Simulation summary

## solid Mg(C5Me5)2, molecular crystal, sp. gr. P21/c, Z(primitive) = 6
r²SCAN+rVV10//rev-vdW-DF2 results
remark: the same calculation in rev-vdW-DF2 missed its lab check on differences between like compounds
energy of sublimation in the static-lattice approximation: 115.5 kJ/mol
enthalpy of sublimation at 298 K, estimated as the static sublimation energy minus 2RT: 110.5 kJ/mol

## reaction in water in which HF, acting with HCl, cleaves the Ge–Si bond of a GeH2(SiH3)-SiH3 cluster used to model SiGe, 3 further explicit waters, etchant at 1 mol/L, its parts already together, an alternative to the lowest path found, dissociative path
r²SCAN-D4/SMD//B3LYP-D4 results
remark: this method missed its lab check; rough, as a constrained structure stands in for a saddle; ωB97M-V's barriers for Ge and SiGe are far above those from measured etch rates
largest free energy barrier at 25 °C measured from the reactants or any preceding minimum: 164.4 kJ/mol